Relaxed structures from a DFT study of interstitial O in Ga2O3 (C2/m)

They can include metastable forms and reference structures, such as a clean host or a free molecule. Learned potentials proposed many of the starting structures, and made any amorphous part.

A periodic cell (Ga68O103, charge -2), relaxed in HSE06:
171
Lattice="-3.3507 -4.5598 -11.2842 -1.3888 -12.1593 5.641 -10.8679 6.0797 -5.6454" pbc="T T T"
Ga -13.528 -1.489 -15.265
Ga -13.54 1.56 -15.238
O -13.049 -4.542 -13.525
O -13.07 -1.528 -13.492
O -13.103 1.467 -13.457
Ga -10.14 -3.024 -12.983
Ga -10.176 -0.005 -12.938
O -9.161 -1.509 -12.653
Ga -13.351 -6.079 -12.373
Ga -13.396 -3.048 -12.334
Ga -13.43 -0.039 -12.318
O -11.474 -6.075 -11.794
O -11.482 -2.998 -11.692
O -5.372 -4.555 -11.631
O -11.513 -0.013 -11.638
O -13.476 -7.611 -10.979
O -13.47 -4.537 -10.973
O -7.481 -6.076 -10.904
O -7.355 -2.983 -10.922
O -13.564 -1.523 -10.914
Ga -11.573 -7.64 -10.351
Ga -11.559 -4.52 -10.351
Ga -11.697 -10.646 -10.233
Ga -5.591 -6.071 -10.225
Ga -5.453 -3.003 -10.232
Ga -11.659 -1.517 -10.243
Ga -11.668 1.512 -10.229
O -9.647 -7.755 -10.135
O -9.632 -4.416 -10.135
O -3.654 -6.057 -9.904
O -9.738 -1.491 -9.914
O -9.754 1.523 -9.912
Ga -8.718 -9.2 -9.625
Ga -9.022 -6.088 -9.638
Ga -8.686 -2.975 -9.635
Ga -8.751 0.023 -9.631
O -11.177 -6.081 -9.312
O -12.036 -12.166 -9.07
O -12.025 -9.101 -9.105
O -5.896 -7.608 -9.079
O -5.875 -4.538 -9.092
O -12.005 -3.058 -9.112
O -5.856 -1.51 -9.059
O -11.999 -0.011 -9.074
O -11.995 3.01 -9.06
O -13.491 -6.082 -8.673
O -8.418 -6.096 -7.89
O -8.32 0 -7.856
O -8.312 -12.15 -7.831
O -8.355 -9.124 -7.837
O -8.346 -3.064 -7.846
Ga -11.799 -6.09 -7.549
Ga -5.387 -13.668 -7.286
Ga -5.409 -10.645 -7.286
Ga -11.604 -9.128 -7.307
Ga -5.464 -7.624 -7.3
Ga -5.514 -4.611 -7.306
Ga -11.6 -3.044 -7.313
Ga -5.352 -1.532 -7.293
Ga -11.545 -0.009 -7.301
Ga -11.565 3.031 -7.293
O -10.698 -4.608 -7.053
O -4.399 -12.147 -7.014
O -10.585 -10.639 -7.02
O -4.437 -9.117 -7.031
O -10.695 -7.57 -7.048
O -4.486 -6.107 -7.004
O -10.573 -1.538 -7.034
O -10.564 1.515 -7.009
O -10.587 4.557 -7.006
O -4.56 -3.131 -6.9
Ga -8.62 -13.672 -6.672
Ga -8.666 -10.635 -6.661
Ga -8.767 -7.595 -6.704
Ga -8.781 -4.597 -6.72
Ga -8.657 -1.53 -6.712
Ga -8.647 1.522 -6.705
Ga -2.638 -3.147 -6.555
O -6.732 -13.646 -6.004
O -6.765 -10.625 -6.008
O -12.924 -9.177 -5.992
O -6.813 -7.609 -6.019
O -12.996 -6.086 -6.018
O -6.858 -4.613 -6.022
O -6.773 -1.528 -6.04
O -6.764 1.521 -6.022
O -8.789 -12.141 -5.268
O -8.844 -9.114 -5.284
O -8.888 -6.104 -5.297
O -8.865 -3.061 -5.317
O -8.823 0.004 -5.313
O -8.834 3.043 -5.281
O -2.724 -4.629 -5.231
O -2.717 -1.661 -5.169
Ga -6.964 -3.061 -4.651
Ga -6.858 -12.148 -4.568
Ga -6.88 -9.131 -4.602
Ga -13.131 -7.608 -4.609
Ga -6.976 -6.096 -4.629
Ga -6.927 0 -4.646
Ga -6.949 3.037 -4.605
O -4.945 -15.123 -4.296
O -4.981 -12.149 -4.277
O -4.963 -9.178 -4.302
O -11.203 -7.609 -4.277
O -5.055 -6.106 -4.265
O -11.198 -4.554 -4.296
O -11.138 -1.496 -4.288
O -5.034 -0.017 -4.257
O -11.141 1.537 -4.284
O -5.074 -3.061 -4.235
Ga -10.181 -9.102 -3.985
Ga -4.055 -7.635 -3.962
Ga -10.235 -6.081 -4.004
Ga -4.085 -4.58 -3.955
Ga -10.197 -3.044 -4.012
Ga -10.146 0.019 -4.005
Ga -3.83 -13.578 -3.889
Ga -3.837 -10.72 -3.896
Ga -4.057 -1.546 -3.943
O -7.284 -7.605 -3.456
O -7.316 -4.572 -3.469
O -7.312 -1.524 -3.513
O -7.295 1.514 -3.46
O -7.253 -10.625 -3.423
O -9.721 -3.057 -2.251
O -9.723 -9.106 -2.208
O -3.606 -7.547 -2.182
O -9.74 -6.088 -2.229
O -3.577 -4.532 -2.198
O -3.57 -1.51 -2.177
O -3.566 1.519 -2.175
O -3.917 -13.912 -2.081
O -3.897 -10.397 -2.088
Ga -6.785 -1.503 -1.771
Ga -6.746 -10.613 -1.654
Ga -6.881 -7.539 -1.671
Ga -6.819 -4.537 -1.707
O -5.815 -3.027 -1.473
O -5.801 0.012 -1.476
O -5.845 -6.049 -1.379
O -11.956 -4.572 -1.391
Ga -3.819 -12.155 -1.342
O -5.802 -12.15 -1.328
O -5.937 -9.023 -1.259
Ga -3.916 -6.041 -1.052
Ga -10.055 -4.56 -1.058
Ga -10.077 -7.588 -1.04
Ga -3.935 -3.011 -1.012
Ga -3.92 0.002 -1.001
Ga -4.014 -9.011 -0.916
O -8.203 -7.573 -0.356
O -2.013 -6.076 -0.358
O -8.155 -4.593 -0.412
O -2.047 -9.068 -0.349
O -2.034 -3.034 -0.348
O -4.099 -7.545 0.411
O -10.229 -6.079 0.371
O -4.042 -4.595 0.354
O -4.098 -10.51 0.468
Ga -2.257 -10.633 1.039
Ga -2.175 -4.558 1.045
Ga -2.181 -7.589 1.059
O -6.451 -9.14 1.434
O -6.429 -6.117 1.381
Ga -5.434 -10.66 1.699
Ga -5.454 -7.632 1.693
O -2.548 -12.161 2.211
O -2.496 -9.087 2.23
O -2.52 -6.068 2.22
Ga -2.094 -12.161 3.978

A periodic cell (Ga68O103), relaxed in HSE06:
171
Lattice="-3.3507 -4.5598 -11.2842 -1.3888 -12.1593 5.641 -10.8679 6.0797 -5.6454" pbc="T T T"
Ga -13.518 1.524 -15.264
O -13.039 -4.556 -13.523
O -13.068 -1.499 -13.511
O -13.065 1.533 -13.49
Ga -10.16 -3.036 -12.975
Ga -10.161 -0.014 -12.949
O -9.173 -1.528 -12.659
O -9.205 -4.562 -12.635
Ga -13.435 -3.013 -12.383
Ga -13.41 -6.052 -12.332
Ga -13.411 0.016 -12.338
O -11.513 -2.996 -11.694
O -11.508 0.023 -11.658
O -11.523 -6.072 -11.588
O -5.393 -4.56 -11.631
O -13.636 -4.455 -11.05
O -13.541 -7.605 -10.907
O -7.459 -6.072 -10.915
O -7.448 -3.045 -10.908
O -13.573 -1.472 -10.949
Ga -11.63 -7.737 -10.322
Ga -11.689 -4.409 -10.349
Ga -11.68 -1.436 -10.257
Ga -11.668 -10.709 -10.234
Ga -5.56 -6.071 -10.237
Ga -5.549 -3.036 -10.227
Ga -11.668 1.556 -10.247
O -9.737 -7.648 -9.932
O -3.646 -6.071 -9.913
O -9.816 -4.565 -9.885
O -9.761 -1.502 -9.93
O -9.754 1.536 -9.92
Ga -8.749 -9.16 -9.618
Ga -8.812 -6.092 -9.622
Ga -8.803 -3.039 -9.624
Ga -8.768 0.012 -9.63
O -12.023 -12.205 -9.076
O -11.981 -9.217 -9.091
O -5.911 -7.59 -9.094
O -5.898 -4.553 -9.075
O -12.031 -2.914 -9.121
O -5.88 -1.515 -9.075
O -12.018 0.055 -9.085
O -12.021 3.053 -9.073
O -12.613 -5.43 -9.049
O -11.885 -6.611 -8.784
O -8.331 -3.044 -7.853
O -8.326 -0.004 -7.853
O -8.299 -12.178 -7.841
O -8.283 -9.151 -7.846
O -8.352 -6.095 -7.847
Ga -5.434 -13.676 -7.3
Ga -5.435 -10.636 -7.314
Ga -11.553 -9.155 -7.313
Ga -5.444 -7.58 -7.325
Ga -5.436 -4.549 -7.304
Ga -11.597 -3.057 -7.35
Ga -5.445 -1.52 -7.296
Ga -11.555 -0.005 -7.314
Ga -11.563 3.037 -7.299
O -4.468 -9.099 -7.071
O -4.445 -12.157 -7.028
O -10.553 -10.666 -7.013
Ga -11.439 -6.149 -7.041
O -4.453 -6.068 -7.025
O -10.572 -4.561 -7.027
O -4.453 -3.035 -7.003
O -10.588 -1.538 -7.028
O -10.572 1.519 -7.018
O -10.579 4.559 -7.007
O -10.504 -7.704 -6.884
Ga -8.655 -13.687 -6.675
Ga -8.643 -10.659 -6.677
Ga -8.611 -7.635 -6.681
Ga -8.655 -4.559 -6.69
Ga -2.539 -3.027 -6.679
Ga -8.682 -1.524 -6.695
Ga -8.659 1.519 -6.703
O -6.768 -13.69 -5.997
O -6.755 -10.651 -5.999
O -12.897 -9.108 -6.012
O -6.764 -7.59 -6.006
O -12.912 -6.078 -5.952
O -6.78 -4.56 -6.011
O -6.79 -1.528 -6.001
O -6.778 1.517 -6.008
O -8.808 -12.163 -5.276
O -8.786 -9.142 -5.259
O -8.83 -6.074 -5.275
O -2.697 -4.539 -5.282
O -8.833 -3.042 -5.28
O -2.702 -1.515 -5.259
O -8.832 -0.005 -5.297
O -8.83 3.037 -5.29
Ga -6.911 -12.158 -4.589
Ga -6.912 -9.131 -4.577
Ga -13.084 -7.585 -4.562
Ga -6.935 -6.077 -4.601
Ga -6.949 -3.036 -4.597
Ga -6.95 -0.013 -4.603
Ga -6.936 3.013 -4.607
O -5.02 -15.192 -4.266
O -4.996 -12.157 -4.281
O -5.009 -9.117 -4.281
O -5.028 -6.071 -4.274
O -11.154 -4.564 -4.269
O -5.039 -3.039 -4.266
O -11.155 -1.521 -4.281
O -11.157 1.524 -4.284
O -11.159 -7.583 -4.244
O -5.045 -0.008 -4.246
Ga -4.022 -13.676 -3.966
Ga -3.99 -10.642 -3.981
Ga -10.154 -9.104 -3.991
Ga -4.033 -7.593 -3.991
Ga -10.15 -6.073 -3.955
Ga -4.038 -4.553 -3.987
Ga -10.169 -3.038 -3.977
Ga -4.05 -1.523 -3.97
Ga -10.169 0.001 -4
Ga -10.173 3.048 -3.999
O -7.29 1.507 -3.45
O -7.254 -10.647 -3.426
O -7.277 -7.594 -3.442
O -7.289 -4.559 -3.447
O -7.297 -1.524 -3.427
O -3.612 -13.665 -2.182
O -3.758 -10.595 -2.16
O -9.707 -9.113 -2.211
O -3.592 -7.586 -2.209
O -9.701 -6.079 -2.189
O -3.594 -4.546 -2.209
O -9.713 -3.031 -2.196
O -3.592 -1.517 -2.195
O -3.588 1.508 -2.186
Ga -6.804 -10.632 -1.652
Ga -6.837 -7.582 -1.665
Ga -6.805 -4.558 -1.687
Ga -6.849 -1.515 -1.65
O -5.833 -6.073 -1.376
O -11.964 -4.558 -1.369
O -5.849 -3.029 -1.37
O -5.86 -12.168 -1.33
O -5.87 -9.09 -1.332
Ga -3.917 -6.071 -1.059
Ga -3.945 -12.142 -1.036
Ga -3.954 -9.091 -1.028
Ga -10.061 -7.605 -1.042
Ga -10.062 -4.561 -1.045
Ga -3.931 -3.034 -1.043
Ga -3.935 -0.004 -1.03
O -2.043 -9.133 -0.375
O -8.17 -7.602 -0.358
O -2.031 -6.081 -0.373
O -8.155 -4.586 -0.394
O -2.042 -3.034 -0.364
O -4.092 -10.646 0.396
O -4.081 -7.605 0.363
O -10.216 -6.086 0.362
O -4.078 -4.569 0.351
Ga -2.192 -7.6 1.033
Ga -2.197 -4.558 1.041
Ga -2.214 -10.632 1.07
O -6.418 -9.136 1.39
O -6.397 -6.112 1.366
Ga -5.434 -10.657 1.681
Ga -5.413 -7.627 1.672
O -2.552 -12.149 2.237
O -2.535 -9.111 2.208
O -2.54 -6.082 2.192
Ga -2.088 -12.159 4.004

A periodic cell (Ga68O103), relaxed in HSE06:
171
Lattice="-3.3507 -4.5598 -11.2842 -1.3888 -12.1593 5.641 -10.8679 6.0797 -5.6454" pbc="T T T"
Ga -13.52 1.527 -15.257
O -13.085 -4.548 -13.508
O -13.075 -1.517 -13.498
O -13.07 1.516 -13.481
Ga -10.146 -3.033 -12.99
Ga -10.176 0.001 -12.945
O -9.168 -4.554 -12.699
O -9.179 -1.513 -12.664
Ga -13.384 -6.082 -12.359
Ga -13.421 -3.035 -12.351
Ga -13.412 -0.005 -12.336
O -11.49 -6.082 -11.79
O -11.502 -3.013 -11.704
O -5.386 -4.557 -11.615
O -11.52 0 -11.649
O -13.526 -7.597 -10.922
O -7.434 -6.083 -10.922
O -13.529 -4.564 -10.925
O -7.414 -3.019 -10.923
O -13.566 -1.525 -10.928
Ga -11.594 -7.692 -10.4
Ga -11.597 -4.473 -10.404
Ga -11.685 -10.668 -10.232
Ga -5.56 -6.079 -10.225
Ga -5.528 -3.032 -10.227
Ga -11.679 -1.499 -10.241
Ga -11.68 1.525 -10.248
O -9.704 -7.642 -9.994
O -9.705 -4.531 -9.998
O -3.645 -6.072 -9.906
O -9.764 -1.513 -9.927
O -9.771 1.522 -9.921
Ga -8.752 -9.154 -9.626
Ga -8.796 -6.086 -9.635
Ga -8.752 -3.019 -9.633
Ga -8.777 0.006 -9.634
O -11.628 -6.083 -9.368
O -12.038 -12.171 -9.076
O -12.002 -9.114 -9.118
O -5.9 -7.606 -9.079
O -5.898 -4.556 -9.075
O -12.002 -3.053 -9.124
O -5.882 -1.515 -9.08
O -12.024 0.005 -9.085
O -12.027 3.022 -9.063
O -12.75 -6.096 -8.501
O -8.348 -6.091 -7.859
O -8.337 -3.052 -7.854
O -8.336 -0.009 -7.858
O -8.324 -12.157 -7.845
O -8.329 -9.128 -7.846
Ga -5.419 -13.674 -7.286
Ga -5.433 -10.647 -7.304
Ga -11.599 -9.116 -7.327
Ga -5.445 -7.606 -7.306
Ga -5.457 -4.579 -7.302
Ga -11.604 -3.061 -7.333
Ga -5.44 -1.534 -7.305
Ga -11.566 -0.015 -7.311
Ga -11.564 3.026 -7.292
O -4.433 -12.155 -7.01
O -10.59 -10.629 -7.028
O -4.456 -9.121 -7.016
O -10.595 -7.604 -7.019
Ga -11.603 -6.092 -7.044
O -4.458 -6.09 -7.011
O -10.601 -4.576 -7.027
O -4.489 -3.067 -6.979
O -10.597 -1.547 -7.038
O -10.58 1.505 -7.018
O -10.577 4.545 -7
Ga -8.652 -13.673 -6.679
Ga -8.673 -10.642 -6.682
Ga -8.676 -7.61 -6.693
Ga -8.686 -4.572 -6.702
Ga -8.686 -1.532 -6.705
Ga -8.672 1.511 -6.704
Ga -2.576 -3.061 -6.649
O -6.761 -13.667 -5.998
O -6.772 -10.641 -6.005
O -12.923 -9.118 -6.007
O -6.785 -7.605 -6.009
O -6.803 -4.584 -6.014
O -6.801 -1.537 -6.027
O -6.795 1.518 -6.015
O -12.986 -6.087 -5.839
O -8.821 -12.153 -5.282
O -8.831 -9.123 -5.282
O -8.855 -6.096 -5.287
O -2.71 -4.57 -5.271
O -8.853 -3.06 -5.299
O -8.847 -0.009 -5.302
O -8.839 3.039 -5.286
O -2.737 -1.541 -5.225
Ga -6.907 -12.158 -4.595
Ga -6.926 -9.131 -4.598
Ga -6.951 -6.094 -4.611
Ga -6.96 -3.055 -4.631
Ga -6.957 -0.007 -4.634
Ga -6.956 3.032 -4.604
Ga -13.121 -7.599 -4.527
O -5.003 -15.181 -4.265
O -4.99 -12.16 -4.266
O -5.009 -9.138 -4.275
O -11.18 -7.599 -4.267
O -5.037 -6.091 -4.271
O -11.182 -4.58 -4.273
O -5.056 -3.057 -4.258
O -11.16 -1.526 -4.284
O -11.161 1.523 -4.281
O -5.061 -0.01 -4.248
Ga -10.179 -9.114 -3.991
Ga -4.043 -7.61 -3.98
Ga -10.178 -6.089 -3.967
Ga -4.053 -4.569 -3.976
Ga -10.191 -3.057 -4
Ga -4.081 -1.532 -3.952
Ga -10.178 -0.002 -3.997
Ga -10.178 3.045 -3.987
Ga -3.983 -13.667 -3.943
Ga -3.988 -10.65 -3.948
O -7.303 -4.573 -3.462
O -7.3 -1.53 -3.491
O -7.302 1.511 -3.46
O -7.27 -10.643 -3.44
O -7.286 -7.607 -3.446
O -9.72 -9.123 -2.214
O -3.585 -7.605 -2.203
O -9.719 -6.094 -2.201
O -3.578 -4.564 -2.208
O -9.741 -3.06 -2.224
O -3.586 -1.522 -2.191
O -3.583 1.524 -2.189
O -3.738 -13.708 -2.129
O -3.734 -10.617 -2.133
Ga -6.828 -10.63 -1.664
Ga -6.845 -7.588 -1.667
Ga -6.797 -4.564 -1.709
Ga -6.783 -1.519 -1.746
O -5.832 -6.083 -1.384
O -11.964 -4.563 -1.358
O -5.818 -3.045 -1.417
O -5.89 -12.162 -1.32
O -5.876 -9.098 -1.34
Ga -3.918 -6.084 -1.055
Ga -10.064 -4.569 -1.057
Ga -3.99 -12.162 -0.99
Ga -3.962 -9.105 -1.011
Ga -10.06 -7.611 -1.043
Ga -3.917 -3.044 -1.041
Ga -3.916 0.002 -1.032
O -2.055 -9.135 -0.362
O -8.178 -7.598 -0.36
O -2.034 -6.093 -0.365
O -8.15 -4.589 -0.418
O -2.036 -3.045 -0.355
O -4.125 -10.631 0.416
O -4.096 -7.605 0.371
O -10.217 -6.077 0.364
O -4.072 -4.583 0.353
Ga -2.199 -7.607 1.039
Ga -2.198 -4.567 1.046
Ga -2.253 -10.649 1.119
O -6.443 -9.126 1.392
O -6.419 -6.096 1.364
Ga -5.467 -10.65 1.693
Ga -5.438 -7.617 1.668
O -2.538 -9.108 2.226
O -2.538 -6.086 2.204
O -2.584 -12.164 2.288
Ga -2.081 -12.167 4.033

A periodic cell (Ga68O103, charge -1, net moment 1 μB), relaxed in HSE06:
171
Lattice="-3.3507 -4.5598 -11.2842 -1.3888 -12.1593 5.641 -10.8679 6.0797 -5.6454" pbc="T T T"
Ga -13.527 -1.5 -15.27
Ga -13.526 1.555 -15.258
O -13.062 -4.545 -13.526
O -13.07 -1.523 -13.497
O -13.086 1.5 -13.476
Ga -10.144 -3.028 -12.981
Ga -10.175 -0.001 -12.946
O -9.167 -1.51 -12.661
Ga -13.368 -6.079 -12.371
Ga -13.406 -3.045 -12.342
Ga -13.42 -0.019 -12.334
O -11.485 -6.075 -11.779
O -11.485 -3.008 -11.687
O -5.365 -4.55 -11.634
O -11.517 -0.001 -11.65
O -13.5 -7.618 -10.976
O -13.501 -4.532 -10.973
O -7.441 -6.075 -10.919
O -7.379 -3.001 -10.926
O -13.563 -1.516 -10.927
Ga -11.586 -7.644 -10.36
Ga -11.581 -4.516 -10.359
Ga -11.689 -10.647 -10.24
Ga -5.559 -6.071 -10.235
Ga -5.472 -3.01 -10.236
Ga -11.67 -1.514 -10.247
Ga -11.676 1.52 -10.245
O -9.665 -7.687 -10.062
O -9.659 -4.479 -10.06
O -3.642 -6.058 -9.909
O -9.751 -1.503 -9.921
O -9.763 1.524 -9.919
Ga -8.865 -6.085 -9.652
Ga -8.732 -9.173 -9.628
Ga -8.713 -2.996 -9.637
Ga -8.764 0.015 -9.634
O -11.38 -6.082 -9.29
O -12.031 -12.163 -9.078
O -12.021 -9.102 -9.109
O -5.896 -7.602 -9.088
O -5.877 -4.542 -9.093
O -12.016 -3.058 -9.114
O -5.877 -1.511 -9.077
O -12.014 -0.003 -9.087
O -12.017 3.026 -9.079
O -13.358 -6.079 -8.755
O -8.385 -6.092 -7.877
O -8.345 -3.058 -7.85
O -8.33 -0.003 -7.857
O -8.317 -12.151 -7.84
O -8.345 -9.121 -7.843
Ga -11.744 -6.089 -7.442
Ga -5.404 -13.673 -7.298
Ga -5.419 -10.644 -7.299
Ga -11.595 -9.122 -7.316
Ga -5.456 -7.613 -7.31
Ga -5.489 -4.595 -7.309
Ga -11.6 -3.05 -7.321
Ga -5.42 -1.539 -7.304
Ga -11.561 -0.009 -7.313
Ga -11.566 3.034 -7.31
O -4.416 -12.153 -7.028
O -10.587 -10.634 -7.024
O -4.447 -9.116 -7.032
O -10.664 -7.576 -7.038
O -4.471 -6.096 -7.015
O -10.669 -4.598 -7.044
O -10.589 -1.538 -7.036
O -10.577 1.514 -7.023
O -10.58 4.552 -7.012
O -4.53 -3.097 -6.943
Ga -8.634 -13.668 -6.673
Ga -8.666 -10.636 -6.673
Ga -8.737 -7.599 -6.701
Ga -8.751 -4.587 -6.714
Ga -8.677 -1.531 -6.709
Ga -8.666 1.52 -6.703
Ga -2.613 -3.1 -6.62
O -6.743 -13.655 -6.005
O -6.766 -10.631 -6.01
O -12.932 -9.139 -6.007
O -6.797 -7.609 -6.018
O -12.968 -6.086 -5.992
O -6.832 -4.598 -6.022
O -6.799 -1.538 -6.029
O -6.792 1.527 -6.013
O -8.804 -12.146 -5.278
O -8.835 -9.116 -5.29
O -8.868 -6.099 -5.298
O -2.719 -4.583 -5.261
O -8.863 -3.062 -5.313
O -8.84 -0.001 -5.308
O -8.839 3.045 -5.286
O -2.729 -1.541 -5.2
Ga -6.875 -12.15 -4.584
Ga -6.889 -9.131 -4.607
Ga -13.096 -7.601 -4.6
Ga -6.961 -6.094 -4.628
Ga -6.964 -3.057 -4.643
Ga -6.95 -0.002 -4.635
Ga -6.955 3.037 -4.606
O -4.957 -15.129 -4.268
O -4.986 -12.152 -4.278
O -4.97 -9.176 -4.277
O -11.179 -7.611 -4.273
O -5.041 -6.101 -4.274
O -11.182 -4.56 -4.287
O -5.059 -3.054 -4.251
O -11.156 -1.511 -4.293
O -11.153 1.533 -4.288
O -5.059 -0.012 -4.235
Ga -10.169 -9.113 -3.988
Ga -4.048 -7.628 -3.981
Ga -10.208 -6.083 -3.998
Ga -4.069 -4.575 -3.973
Ga -10.191 -3.044 -4.007
Ga -10.169 0.009 -4.005
Ga -3.876 -13.595 -3.903
Ga -3.885 -10.705 -3.907
Ga -4.073 -1.533 -3.939
O -7.276 -7.607 -3.458
O -7.3 -4.572 -3.468
O -7.308 -1.529 -3.497
O -7.299 1.517 -3.455
O -7.269 -10.63 -3.439
O -9.717 -9.115 -2.211
O -3.598 -7.584 -2.198
O -9.727 -6.085 -2.223
O -3.574 -4.55 -2.21
O -9.718 -3.052 -2.245
O -3.567 -1.512 -2.183
O -3.566 1.525 -2.18
O -3.865 -13.765 -2.069
O -3.861 -10.552 -2.072
Ga -6.788 -1.508 -1.751
Ga -6.81 -10.613 -1.665
Ga -6.864 -7.559 -1.674
Ga -6.806 -4.546 -1.707
O -5.835 -6.064 -1.386
O -11.958 -4.566 -1.384
O -5.811 -3.031 -1.446
O -5.806 0.009 -1.44
O -5.907 -12.155 -1.291
O -5.913 -9.06 -1.301
Ga -3.917 -6.065 -1.06
Ga -10.054 -4.557 -1.062
Ga -3.992 -12.159 -0.992
Ga -3.995 -9.061 -0.98
Ga -10.067 -7.594 -1.048
Ga -3.919 -3.029 -1.035
Ga -3.911 0.008 -1.016
O -2.063 -9.109 -0.361
O -8.189 -7.582 -0.362
O -2.028 -6.089 -0.368
O -8.142 -4.584 -0.409
O -2.031 -3.039 -0.361
O -4.056 -4.589 0.347
O -4.115 -10.629 0.443
O -4.102 -7.589 0.384
O -10.22 -6.077 0.36
Ga -2.229 -10.643 1.05
Ga -2.198 -7.601 1.048
Ga -2.187 -4.561 1.04
O -6.444 -9.134 1.409
O -6.421 -6.102 1.371
Ga -5.458 -10.656 1.706
Ga -5.449 -7.622 1.679
O -2.534 -12.164 2.218
O -2.525 -9.108 2.215
O -2.533 -6.076 2.207
Ga -2.08 -12.162 3.983

A periodic cell (Ga68O103, charge -2), relaxed in HSE06:
171
Lattice="-3.3507 -4.5598 -11.2842 -1.3888 -12.1593 5.641 -10.8679 6.0797 -5.6454" pbc="T T T"
Ga -13.53 -1.5 -15.265
Ga -13.535 1.542 -15.25
O -13.06 -4.549 -13.504
O -13.073 -1.529 -13.491
O -13.123 1.485 -13.458
Ga -10.14 -3.037 -12.987
Ga -10.175 -0.015 -12.94
O -9.161 -1.519 -12.658
Ga -13.355 -6.092 -12.354
Ga -13.394 -3.051 -12.332
Ga -13.437 -0.037 -12.322
O -11.481 -6.064 -11.783
O -11.49 -3.007 -11.694
O -5.372 -4.556 -11.618
O -11.519 -0.012 -11.645
O -13.488 -7.606 -10.964
O -7.479 -6.082 -10.892
O -13.485 -4.559 -10.917
O -7.346 -2.98 -10.918
O -13.566 -1.531 -10.913
Ga -11.599 -7.63 -10.315
Ga -11.551 -4.509 -10.341
Ga -11.684 -10.654 -10.243
Ga -5.593 -6.08 -10.217
Ga -5.446 -3.008 -10.223
Ga -11.654 -1.513 -10.24
Ga -11.683 1.512 -10.232
O -9.67 -7.748 -10.096
O -9.625 -4.416 -10.133
O -3.656 -6.069 -9.901
O -9.732 -1.488 -9.926
O -9.769 1.528 -9.928
Ga -8.723 -9.197 -9.621
Ga -9.018 -6.085 -9.635
Ga -8.683 -2.973 -9.634
Ga -8.758 0.03 -9.635
O -11.214 -6.053 -9.297
O -12.032 -12.172 -9.073
O -12.029 -9.127 -9.107
O -5.892 -7.623 -9.073
O -5.867 -4.545 -9.083
O -11.972 -3.046 -9.111
O -11.993 -0.012 -9.072
O -11.996 3.013 -9.067
O -5.797 -1.517 -9.036
O -13.433 -6.489 -8.438
O -8.418 -6.099 -7.887
O -8.321 0.013 -7.862
O -8.315 -12.158 -7.838
O -8.347 -9.135 -7.834
O -8.343 -3.071 -7.848
Ga -11.784 -6.144 -7.502
Ga -5.386 -13.677 -7.29
Ga -5.418 -10.661 -7.295
Ga -11.612 -9.141 -7.313
Ga -5.467 -7.65 -7.293
Ga -5.547 -4.653 -7.294
Ga -11.574 -3.053 -7.311
Ga -5.136 -1.547 -7.303
Ga -11.533 -0.024 -7.298
Ga -11.572 3.029 -7.294
O -4.403 -12.155 -7.007
O -10.589 -10.648 -7.016
O -4.438 -9.14 -7.011
O -10.673 -7.603 -7.033
O -4.49 -6.136 -7
O -10.697 -4.628 -7.033
O -10.548 -1.543 -7.031
O -10.571 1.514 -7.009
O -10.588 4.551 -7.004
Ga -8.618 -13.679 -6.678
Ga -8.667 -10.646 -6.667
Ga -8.758 -7.6 -6.706
Ga -8.786 -4.599 -6.712
O -4.621 -3.228 -6.739
Ga -8.606 -1.53 -6.721
Ga -8.663 1.521 -6.695
Ga -2.677 -3.148 -6.551
O -6.727 -13.645 -6.001
O -6.765 -10.634 -6.007
O -12.969 -9.147 -6.034
O -6.824 -7.616 -6.018
O -6.887 -4.637 -6.011
O -6.718 -1.519 -6.05
O -6.786 1.543 -6.015
O -12.984 -6.074 -5.947
O -8.789 -12.15 -5.267
O -8.852 -9.125 -5.279
O -8.899 -6.117 -5.289
O -8.852 -3.054 -5.318
O -8.816 0.002 -5.313
O -8.839 3.046 -5.279
O -2.719 -4.637 -5.218
O -2.722 -1.651 -5.163
Ga -6.945 -3.044 -4.667
Ga -6.909 -0.017 -4.661
Ga -6.863 -12.159 -4.566
Ga -6.931 -9.118 -4.608
Ga -13.137 -7.591 -4.592
Ga -6.996 -6.085 -4.614
Ga -6.95 3.03 -4.599
O -4.926 -15.142 -4.327
O -4.964 -12.136 -4.263
O -5.011 -9.12 -4.301
O -11.211 -7.608 -4.268
O -5.066 -6.085 -4.265
O -11.189 -4.548 -4.277
O -11.132 -1.502 -4.276
O -11.137 1.522 -4.275
O -5.08 -3.048 -4.159
O -5.028 -0.011 -4.228
Ga -3.957 -10.629 -3.964
Ga -10.193 -9.102 -3.982
Ga -4.055 -7.595 -3.969
Ga -10.238 -6.082 -3.993
Ga -10.175 -3.043 -4.006
Ga -10.132 0.007 -3.996
Ga -4.087 -4.567 -3.945
Ga -4.054 -1.537 -3.919
Ga -3.843 -13.596 -3.845
O -7.32 -4.558 -3.463
O -7.318 -1.521 -3.508
O -7.293 1.505 -3.462
O -7.26 -10.625 -3.436
O -7.301 -7.597 -3.448
O -3.68 -10.437 -2.172
O -9.726 -9.112 -2.209
O -3.595 -7.55 -2.196
O -9.737 -6.091 -2.221
O -3.57 -4.538 -2.188
O -9.714 -3.057 -2.239
O -3.555 -1.514 -2.158
O -3.564 1.519 -2.185
O -4.401 -13.883 -2.068
Ga -6.793 -1.508 -1.764
Ga -6.809 -10.593 -1.656
Ga -6.855 -7.547 -1.671
Ga -6.824 -4.535 -1.701
O -5.799 0.004 -1.464
O -5.839 -6.047 -1.382
O -11.949 -4.575 -1.393
O -5.822 -3.027 -1.438
Ga -3.822 -12.168 -1.31
O -5.808 -12.043 -1.258
O -5.885 -9.043 -1.335
Ga -10.05 -4.561 -1.05
Ga -3.972 -9.048 -0.97
Ga -10.071 -7.593 -1.041
Ga -3.912 -6.052 -1.045
Ga -3.938 -3.018 -1.003
Ga -3.916 0.002 -1
O -2.03 -9.063 -0.353
O -8.184 -7.588 -0.362
O -2.006 -6.081 -0.359
O -8.157 -4.593 -0.402
O -2.032 -3.041 -0.341
O -4.086 -10.515 0.424
O -4.092 -7.56 0.387
O -10.22 -6.096 0.368
O -4.045 -4.597 0.36
Ga -2.245 -10.639 1.045
Ga -2.175 -7.599 1.047
Ga -2.172 -4.568 1.043
O -6.438 -9.141 1.403
O -6.419 -6.122 1.379
Ga -5.416 -10.656 1.677
Ga -5.438 -7.636 1.677
O -2.569 -12.154 2.238
O -2.506 -9.093 2.227
O -2.523 -6.08 2.213
Ga -2.093 -12.164 3.995
